First-principles data

[G0W0@ωB97X-D3(BJ)//ωB97X-D3(BJ)] gaseous SbCl2(NHMe), name: dichloro(methylamido)antimony (remark: not checked against measurements): binding energy of occupied level 14 (counted from the highest, with levels of like energy grouped) = 25.1 eV, binding energy of occupied level 15 (counted from the highest, with levels of like energy grouped) = 27.6 eV
[CCSD(T)//ωB97X-D3(BJ)] gas-phase dissociative ionization e⁻ + GeMe2(NMe2) → GeMe(NMe2)⁺ + CH3 + 2 e⁻ (remark: not checked against measurements): thermochemical threshold energy at 0 K = 9.31 eV
[r²SCAN] amorphous In-Ga-Zn oxide (In:Ga:Zn = 10:1:1), O atom (bonded to 4 In; 3.55 Å from the defect) at an O vacancy holding two H (charge 0; as two H on metals; the missing O was bonded to 2 In and 1 Ga; nearest metals In at 1.8 Å, In at 2.1 Å, Ga at 2.9 Å, In at 3.2 Å and In at 3.5 Å) (remark: such values missed their lab check; a learned potential made the glass; the sign means little, as η is near 1): quadrupole coupling C_Q of ¹⁷O = 1.26 MHz, field-gradient asymmetry η = 0.90
[HSE06 ΔSCF on r2SCAN+rVV10 geometries] amorphous Ta2O5 with 4.7 OH per nm², Ta atom (in C8H24N4Ta; bonded to 4 N, and to 2 O of the surface) of the adsorbed product of the step O-H* + Ta(NMe2)5 → O-Ta(NMe2)4* + HNMe2, coverage 0.79 per nm² (remark: its lab check passed, but had no case like this; one small patch, and a learned potential made the glass; the surface is metastable, as it has a lower form; the product may have lower forms; less sure for a transition metal in a compound): core-level Ta 4f7/2 binding-energy shift (relative to the substrate's own line) = -1.81 eV
[r²SCAN] amorphous ternary oxide containing indium and zinc in a mole ratio of 1 to 2, O atom (bonded to 1 In and 3 Zn; 3.08 Å from the defect) at an O vacancy holding one H (charge -1; as H on metal; the missing O was bonded to 3 In and 1 Zn; nearest metals In at 2.2 Å, In at 2.2 Å, Zn at 2.3 Å, In at 2.3 Å and In at 3.1 Å) (remark: not checked against measurements; a learned potential made the glass; it may ionize in a larger cell; metals trap two of the electrons, and in HSE06 such forms are almost never as stable as charge +1; without the cell's charged background, about 0.2 eV higher per unit of positive charge; with the core hole its sign may differ): initial-state O 1s binding-energy shift (relative to its element's mean in the defect-free film) = 0.15 eV, initial-state O 1s binding-energy shift (relative to the same atom without the defect) = 0.00 eV
[HSE06] hexagonal BN, N–N defect pair (N_{B}–N_{B}), at the measured lattice, charge -1, spin 1/2, about C1 symmetry, nucleus: B with 3 N at 1.43 to 1.44 Å, 2.43 Å from the atom with the most spin (remark: a lower, rearranged state exists; in a test radical the isotropic part was over 25% off the all-electron value): principal ¹¹B hyperfine value (smallest in size) = 11.4 MHz, principal ¹¹B hyperfine value (middle in size) = 12.4 MHz, principal ¹¹B hyperfine value (largest in size) = 17.6 MHz, core-polarization part of the isotropic ¹¹B hyperfine coupling = -0.93 MHz
[rev-vdW-DF2] hydroxylated bixbyite Y2O3(111), with 3.1 bridging OH per nm², band of the O-H stretch of OH bonded to three Y (2 modes per cell) at the reacting site before the step O-H* + MoO2Cl2 → O-MoO2Cl* + HCl, 1.9 nm² cell: mean length of the stretching bonds = 0.972 Å
[binary-encounter-Bethe (BEB) theory on G0W0 levels//ωB97X-D3(BJ)] gaseous HfCl4(OH2), name: aquatetrachlorohafnium (remark: not checked against measurements): peak total electron-impact ionization cross section = 20.1 Å², electron energy at the peak of the ionization cross section = 70 eV
[HSE06 on r2SCAN geometries] amorphous In-Ga-Zn oxide (In:Ga:Zn = 2:1:2), O atom (bonded to 2 Ga and 1 Zn at 1.83 to 1.95 Å), defect-free, quenched sample 5 (remark: such values missed their lab check; a learned potential made the glass): quadrupole coupling C_Q of ¹⁷O = 3.44 MHz
[HSE06 (partly with r2SCAN force constants) + T-matrix and Boltzmann transport] periclase (MgO), Fe interstitial defect, defect conc. 1E20/cm3, q = +3, 5 unpaired e⁻, excl. free-carrier scattering (remark: the same calculation in r2SCAN missed its lab check on dopants that give free carriers; the defect's scattering is probably a little low; leaves out scattering by the defect's spin or reorientation): lattice thermal conductivity at 300 K (free paths limited by boundaries to 20 nm) = 13.1 W/(m K), lattice thermal conductivity at 300 K (free paths limited by boundaries to 100 nm) = 18.2 W/(m K), lattice thermal conductivity at 300 K (free paths limited by boundaries to 1000 nm) = 22.7 W/(m K)
[r2SCAN on HSE06 geometries] tetragonal rutile SnO2, Mn incorporated on the Sn sublattice, charge 0, spin 3/2, about D2h symmetry, nucleus: Sn with 6 O at 2.05 to 2.08 Å, 3.15 Å from the atom with the most spin, mean of 2 alike (remark: the isotropic part lacks core polarization): isotropic ¹¹⁹Sn hyperfine coupling a = -114 MHz, axial ¹¹⁹Sn hyperfine coupling b (A∥ = a + 2b) = -3.19 MHz
[transition-state theory on HSE06-D3(BJ)//r2SCAN+rVV10] amorphous HfF4, ligand transfer F* + CCl4 → Cl* + CFCl3, which hands Cl to a top Hf atom (originally bonded to 6 F), 1.39 nm² cell (remark: r2SCAN+rVV10 missed its lab check on barriers; one site of one small amorphous model; the saddle may be that of another motion): log10 of the rate of crossing the barrier in s⁻¹ (from the gas at 1 Torr, per free site, 150 °C) = -2.7, log10 of the rate of crossing the barrier in s⁻¹ (from the gas at 1 Torr, per free site, 250 °C) = -1.9, log10 of the rate of crossing the barrier in s⁻¹ (from the gas at 1 Torr, per free site, 350 °C) = -1.3, log10 of the rate constant of crossing the barrier in s⁻¹ (from the adsorbed state, 150 °C) = 3.6, log10 of the rate constant of crossing the barrier in s⁻¹ (from the adsorbed state, 250 °C) = 5.2, log10 of the rate constant of crossing the barrier in s⁻¹ (from the adsorbed state, 350 °C) = 6.3
[dielectric-dependent range-separated hybrid r2SCAN] V atom occupying the Sn lattice site in an unsupported 1T-SnS2 monolayer (remark: the defect holds the carrier little better than the perfect sheet does; such values missed their lab check): transition level above valence band (+2/+1) = 0.42 eV, transition level below conduction band (+2/+1) = 3.17 eV, transition level relative to the vacuum level (+2/+1) = -7.61 eV
[binary-encounter-Bethe (BEB) theory on Hartree-Fock orbitals with an ωB97M-V threshold] gaseous Pt(CO)3(NMe3), name: tricarbonyl(trimethylamine)platinum (remark: not checked against measurements): total electron-impact ionization cross section at 8 eV = 0.00675 Å², total electron-impact ionization cross section at 10 eV = 0.451 Å², total electron-impact ionization cross section at 12 eV = 1.23 Å², total electron-impact ionization cross section at 15 eV = 2.86 Å², total electron-impact ionization cross section at 20 eV = 6.88 Å², total electron-impact ionization cross section at 30 eV = 14.4 Å²
[RPBE on rescaled r2SCAN geometries] Mo (Im-3m), interstitial O paired with Ru substituting for Mo, 108-site supercell, pair separation 2.95 Å, 2 common host neighbors, O coordinated by 4 Mo (remark: not checked against measurements; the interaction reaches far, so further shells and periodic images may matter): binding energy (positive if they attract) = 0.228 eV
[r2SCAN + Landauer transport] Ti at the Σ17 (410)[001] symmetric tilt grain boundary in fcc Cu, substituting for Cu, 1.26 solute atoms per nm² (remark: this method missed its lab check on pure metals' clean boundaries; what a magnetic solute adds depends strongly on the functional; the functionals differ on the solute's moment; may not be converged): specific resistance of one spin channel alone (spin up) = 0.691 fΩ m², specific resistance of one spin channel alone (spin down) = 0.449 fΩ m²